DFT results

CH<sub>3</sub>CCH* → CH<sub>2</sub>CCH* + H* on the Al-terminated RuAl(100) surface / rev-vdW-DF2 / transition-state C–H bond length for the bond being broken 1.82 Å / TS imaginary mode frequency with a frozen slab (absolute value) 684 cm^-1 / q<sub>ads</sub>(TS), net Bader charge -2.19 e / zero-point vibrational energy correction to the forward reaction barrier -0.19 eV